formula, space group, method, result
Cs2 Na12 S7, P-3, r2SCAN meta-GGA, hole effective mass along the c axis 0.60 m₀
Ag2 As1 Au1 S4, I-4, r2SCAN meta-GGA, mh* (ab plane) 0.81 m₀; hole effective mass along the c axis 0.69 m₀
C18H12Cl3OP, P-1, r2SCAN+rVV10, effective mass of holes at 3° to the b-axis 2.6 m₀; valence-band hole effective mass at an angle of 8° to the reciprocal axis a* 36 m₀
La4NiCo3O12, P-1, r2SCAN+U, mh* at 7° from [110] 0.42 m₀; hole effective mass at 5° from the c* axis 0.65 m₀; mh* at 5° from [1−10] 4.6 m₀
Tm6PuO12, R-3, r2SCAN meta-GGA, mh* (ab plane) 18 m₀; hole effective mass along the c axis 11 m₀
Be2 Bi1 F8 Rb1, R32, r2SCAN meta-GGA, mh* (ab plane) 16 m₀; hole effective mass along the c axis 6.4 m₀
F6 Rh1 Sr1 Tl1, Imma, r2SCAN meta-GGA, hole effective mass along b 4.0 m₀; hole effective mass along the c axis 6.0 m₀; effective mass of holes in the a direction 11 m₀
CaGe4O9, C2, r2SCAN meta-GGA, effective mass of holes at 4° to the c-axis 3.9 m₀; valence-band hole effective mass at an angle of 4° to the reciprocal axis a* 20 m₀; hole effective mass along b 24 m₀
B1 Cs1 Na2 S3, Pmmn, r2SCAN+rVV10, effective mass of holes in the a direction 0.76 m₀; hole effective mass along the c axis 1.1 m₀; hole effective mass along b 9.7 m₀
C13H12S2, P21212, r2SCAN+rVV10, hole effective mass along b 2.2 m₀; effective mass of holes in the a direction 5.9 m₀; hole effective mass along the c axis 11 m₀
FrF5, C2/c, r2SCAN meta-GGA, effective mass of holes in the a direction 0.74 m₀; hole effective mass along b 10 m₀
Cs2 K1 O5 Pu1, Immm, r2SCAN meta-GGA, hole effective mass along the c axis 2.3 m₀; hole effective mass along b 4.7 m₀; effective mass of holes in the a direction 5.2 m₀
Ce1 Rb2 S6 Y2, C2/m, r2SCAN+rVV10, valence-band hole effective mass at an angle of 4° to a 1.2 m₀; hole effective mass along b 1.7 m₀; hole effective mass at 4° from the c* axis 7.7 m₀
Al1 H6 Li1 Mg1, P321, r2SCAN meta-GGA, mh* (ab plane) 2.0 m₀; hole effective mass along the c axis 1.2 m₀
In4 Se7 Sr1, Pmn2_1, r2SCAN+rVV10, hole effective mass along b 0.68 m₀; hole effective mass along the c axis 1.4 m₀; effective mass of holes in the a direction 6.4 m₀
C26H36Al2Cl6N2, P-1, r2SCAN+rVV10, hole effective mass at 10° from the c* axis 11 m₀; mh* at 5° from [1−10] 28 m₀; mh* at 12° from [110] 40 m₀